Simulation summary

compound, space group, theory, average volume per atom [Å³ per atom]
CdZn2STe2, Imm2, DFT (r2SCAN), 27.4